Compound & Case & Functional & Remark & Total in-plane IR intensity per cell (both components added) [km/mol] \\
\hline
α-cristobalite SiO2(101) with 4.9 single silanols per nm² & band of the C-C stretch of CH3 bonded to C (mixed with the symmetric N-C stretch of CH2 bonded to C and N; rock of CH3 bonded to C; the 2nd highest in wavenumber of 3 such; one mode per cell) at the reacting site after the step O-H* + SiMe3(NEt2) → O-SiMe2(NEt2)* + CH4, 1.6 nm² cell & DFT-PBEsol & not checked against measurements; the product may have lower forms; rough, from few k-points & 28 \\